An In atom (bonded to 5 O; to 7 O without the defect; 2.50 Å from the defect) at an O vacancy (charge +2; the missing O was bonded to 2 In and 2 Zn; nearest metals Zn at 2.2 Å, In at 2.3 Å, In at 2.5 Å, Zn at 2.5 Å and In at 3.4 Å) in amorphous InGaZnO_x (In/Ga/Zn molar ratio 10/1/1) was studied in LAK on r²SCAN geometries (remark: such values missed their lab check, which had only other elements; a learned potential made the glass), where its ¹¹⁵In quadrupolar coupling constant C_Q equals 312 MHz.

Within r²SCAN with semicore states, an In atom (bonded to 5 O at 2.08 to 2.32 Å) (the lower in coupling of 2 such) in amorphous In-Ga-Zn oxide (In:Ga:Zn = 5:1:3) (defect-free, quenched sample 6) (remark: such values missed their lab check, which had only other elements; a learned potential made the glass) is found to have a ¹¹⁵In quadrupolar coupling constant C_Q of 257 MHz.

An In atom (bonded to 5 O; 3.96 Å from the defect) at an O vacancy holding two H (charge +2; as one H on metal and a hydroxyl; the missing O was bonded to 4 In; nearest metals In at 1.9 Å, In at 2.4 Å, In at 2.5 Å, In at 2.9 Å and Zn at 3.5 Å) in amorphous In-Zn-O with In:Zn = 2:1 was studied in LAK on r²SCAN geometries (remark: such values missed their lab check, which had only other elements; a learned potential made the glass), where its ¹¹⁵In quadrupolar coupling constant C_Q equals 407 MHz.

Within DFT (r2SCAN), an In atom (bonded to 5 O; 3.64 Å from the defect) at an O vacancy holding one H (charge -1; as H on metal; the missing O was bonded to 3 In; nearest metals In at 1.8 Å, In at 2.1 Å, In at 2.4 Å, In at 3.4 Å and In at 3.6 Å) in amorphous In-Zn-O with In:Zn = 5:1 (remark: such values missed their lab check, which had only other elements; a learned potential made the glass; it may ionize in a larger cell; metals trap two of the electrons, and in HSE06 such forms are almost never as stable as charge +1; the sign means little, as η is near 1) is found to have a ¹¹⁵In quadrupolar coupling constant C_Q of -152 MHz and a η (EFG) of 0.99.

Within DFT (r2SCAN), an In atom (bonded to 6 O; 2.49 Å from the defect) at an O vacancy (charge +2; the missing O was bonded to 2 In and 1 Ga; nearest metals Ga at 1.8 Å, In at 2.0 Å, In at 2.5 Å, In at 3.4 Å and Zn at 3.5 Å) in amorphous In-Ga-Zn oxide (In:Ga:Zn = 3:1:1) (remark: such values missed their lab check, which had only other elements; a learned potential made the glass; includes a lasting rearrangement of the glass) is found to have a ¹¹⁵In quadrupolar coupling constant C_Q of 171 MHz and a η (EFG) of 0.23.

An In atom (bonded to 6 O at 2.17 to 2.26 Å) in amorphous In-Ga-Zn oxide (In:Ga:Zn = 4:1:1) (defect-free, quenched sample 5) was studied in LAK on r²SCAN geometries (remark: such values missed their lab check, which had only other elements; a learned potential made the glass), where its ¹¹⁵In quadrupolar coupling constant C_Q equals 76 MHz.

An In atom (bonded to 5 O at 2.03 to 2.13 Å) in amorphous In-Ga-O with In:Ga = 2:1 (defect-free, melt-quenched sample 5) was studied in LAK on r²SCAN geometries (remark: such values missed their lab check, which had only other elements; a learned potential made the glass), where its ¹¹⁵In quadrupolar coupling constant C_Q equals 139 MHz.

Within DFT (r2SCAN), an In atom (neighbours O at 1.99, 2.05 and 2.19 Å; H at 1.76 Å; nearest metal In at 3.21 Å; 1.76 Å from the defect) at an O vacancy holding one H (charge +1; as H on metal; the missing O was bonded to 3 In and 1 Ga; nearest metals In at 2.5 Å, In at 2.5 Å, In at 2.7 Å, Ga at 2.7 Å and In at 3.0 Å) in amorphous In-Ga-O with In:Ga = 1:1 (remark: such values missed their lab check, which had only other elements; a learned potential made the glass; includes a lasting rearrangement of the glass) is found to have a ¹¹⁵In quadrupolar coupling constant C_Q of 383 MHz and a η (EFG) of 0.41.

An In atom (bonded to 5 O and 1 H; to 6 O without the defect; 1.96 Å from the defect) at an O vacancy holding one H (charge +1; as H on metal; the missing O was bonded to 3 In; nearest metals In at 1.9 Å, In at 2.3 Å, In at 2.6 Å, Zn at 3.3 Å and Zn at 3.3 Å) in amorphous In-Zn-O with In:Zn = 1:1 was studied in LAK on r²SCAN geometries (remark: such values missed their lab check, which had only other elements; a learned potential made the glass; includes a lasting rearrangement of the glass), where its ¹¹⁵In quadrupolar coupling constant C_Q equals 86 MHz.

Within r²SCAN with semicore states, an In atom (bonded to 6 O at 2.10 to 2.36 Å) (the 3rd highest in coupling of 3 such) in amorphous In-Ga-O with In:Ga = 3:1 (defect-free, melt-quenched sample 8) (remark: such values missed their lab check, which had only other elements; a learned potential made the glass) is found to have a ¹¹⁵In quadrupolar coupling constant C_Q of -203 MHz.

An In atom (bonded to 6 O at 2.03 to 2.45 Å) in amorphous InGaZnO_x (In/Ga/Zn molar ratio 2/1/3) (defect-free, melt-quenched sample 4) was studied in r²SCAN with semicore states (remark: such values missed their lab check, which had only other elements; a learned potential made the glass), where its ¹¹⁵In quadrupolar coupling constant C_Q equals -352 MHz.

Within HSE06 on r²SCAN geometries, an In atom (bonded to 5 O; to 4 O without the defect; 3.52 Å from the defect) at interstitial H (charge -1; as a hydroxyl; nearest metals In at 2.6 Å, In at 2.7 Å, In at 2.8 Å, In at 3.5 Å and In at 3.6 Å) in amorphous In2O3 (a-In2O3) (remark: such values missed their lab check, which had only other elements; a learned potential made the glass; the structure isn't a minimum in HSE06; it may ionize in a larger cell; metals trap two of the electrons, and in HSE06 such forms are almost never as stable as charge +1; includes a lasting rearrangement of the glass; the sign means little, as η is near 1) is found to have a ¹¹⁵In quadrupolar coupling constant C_Q of 236 MHz.

Within LAK on r²SCAN geometries, an In atom (bonded to 6 O at 2.14 to 2.28 Å) in amorphous InGaZnO_x (In/Ga/Zn molar ratio 3/2/1) (defect-free, melt-quenched sample 6) (remark: such values missed their lab check, which had only other elements; a learned potential made the glass) is found to have a ¹¹⁵In quadrupolar coupling constant C_Q of 158 MHz.

Within HSE06 on r²SCAN geometries, an In atom (bonded to 5 O; 3.37 Å from the defect) at an O vacancy (charge 0; the missing O was bonded to 1 In and 3 Zn; nearest metals Zn at 1.7 Å, Zn at 1.7 Å, Zn at 1.7 Å, In at 2.5 Å and In at 3.4 Å) in amorphous In-Zn-O with In:Zn = 1:5 (remark: such values missed their lab check, which had only other elements; a learned potential made the glass) is found to have a ¹¹⁵In quadrupolar coupling constant C_Q of -99 MHz.

An In atom (bonded to 6 O at 2.05 to 2.44 Å) in amorphous InGaZnO_x (In/Ga/Zn molar ratio 2/3/1) (defect-free, melt-quenched sample 3) was studied in LAK on r²SCAN geometries (remark: such values missed their lab check, which had only other elements; a learned potential made the glass), where its ¹¹⁵In quadrupolar coupling constant C_Q equals 309 MHz.

Within LAK on r²SCAN geometries, an In atom (with a share of the trapped electrons; neighbours O at 2.13, 2.24, 2.25 and 2.31 Å; nearest metal Ga at 2.78 Å; 2.2 Å from the defect) at an O vacancy (charge 0; the missing O was bonded to 3 Ga; nearest metals Ga at 1.5 Å, In at 2.2 Å, Ga at 2.8 Å, Ga at 2.9 Å and Ga at 3.4 Å) in amorphous In-Ga oxide (In:Ga = 1:2) (remark: such values missed their lab check, which had only other elements; a learned potential made the glass) is found to have a ¹¹⁵In quadrupolar coupling constant C_Q of -202 MHz and a η (EFG) of 0.65.

An In atom (bonded to 6 O; 2.23 Å from the defect) at an O vacancy with two H 4.3 Å away (charge 0; as two H on metals; the missing O was bonded to 4 In; the metals nearest to the vacant site are In at 2.2 Å, In at 2.7 Å, In at 2.7 Å, In at 2.9 Å and Zn at 3.0 Å) in amorphous In-Zn-O with In:Zn = 1:2 was studied in DFT (r2SCAN) (remark: such values missed their lab check, which had only other elements; a learned potential made the glass; includes a lasting rearrangement of the glass), where its ¹¹⁵In quadrupolar coupling constant C_Q equals -145 MHz and its η (EFG) equals 0.76.

Within LAK on r²SCAN geometries, an In atom (bonded to 6 O; 2.79 Å from the defect) at interstitial H (charge +1; as a hydroxyl; nearest metals Zn at 2.4 Å, In at 2.5 Å, Zn at 2.7 Å, In at 2.8 Å and Ga at 2.8 Å) in amorphous InGaZnO_x (In/Ga/Zn molar ratio 3/1/2) (remark: such values missed their lab check, which had only other elements; a learned potential made the glass) is found to have a ¹¹⁵In quadrupolar coupling constant C_Q of -210 MHz.

An In atom (bonded to 5 O; 3.14 Å from the defect) at an O vacancy with one H 2.1 Å away (charge -1; as H on metal; the missing O was bonded to 2 Ga and 1 Zn; the metals nearest to the vacant site are Ga at 1.4 Å, Ga at 1.4 Å, Zn at 1.9 Å, Ga at 3.8 Å and In at 3.8 Å) in low-density amorphous InGaZnO4 (5.24 g/cm³) was studied in HSE06 on r²SCAN geometries (remark: such values missed their lab check, which had only other elements; a learned potential made the glass; metals trap two of the electrons, and in HSE06 such forms are almost never as stable as charge +1), where its ¹¹⁵In quadrupolar coupling constant C_Q equals 179 MHz.

Within LAK on r²SCAN geometries, an In atom (bonded to 6 O; 2.48 Å from the defect) at interstitial H (charge +1; as a hydroxyl; nearest metals Zn at 2.4 Å, In at 2.5 Å, Zn at 2.5 Å, In at 2.6 Å and Zn at 2.7 Å) in amorphous In-Ga-Zn oxide (In:Ga:Zn = 1:1:4) (remark: such values missed their lab check, which had only other elements; a learned potential made the glass; includes a lasting rearrangement of the glass) is found to have a ¹¹⁵In quadrupolar coupling constant C_Q of 248 MHz.

An In atom (with a share of the trapped electrons; neighbours O at 2.16, 2.27, 2.27 and 2.36 Å; nearest metal In at 3.04 Å; 1.6 Å from the defect) at an O vacancy with one H 2.3 Å away (charge -1; as H on metal; the missing O was bonded to 2 In and 1 Zn; the metals nearest to the vacant site are In at 1.6 Å, In at 1.8 Å, Zn at 2.3 Å, Zn at 2.8 Å and Zn at 3.3 Å) in amorphous InGaZnO_x (In/Ga/Zn molar ratio 2/1/2) was studied in LAK on r²SCAN geometries (remark: such values missed their lab check, which had only other elements; a learned potential made the glass; metals trap two of the electrons, and in HSE06 such forms are almost never as stable as charge +1), where its ¹¹⁵In quadrupolar coupling constant C_Q equals -162 MHz and its η (EFG) equals 0.42.

Within HSE06 on r²SCAN geometries, an In atom (bonded to 6 O; 3.58 Å from the defect) at an O vacancy (charge 0; the missing O was bonded to 1 Ga and 2 Zn; nearest metals Zn at 1.5 Å, Ga at 1.7 Å, Zn at 1.9 Å, Ga at 3.2 Å and In at 3.6 Å) in amorphous InGaZnO_x (In/Ga/Zn molar ratio 1/4/1) (remark: such values missed their lab check, which had only other elements; a learned potential made the glass; includes a lasting rearrangement of the glass) is found to have a ¹¹⁵In quadrupolar coupling constant C_Q of -119 MHz.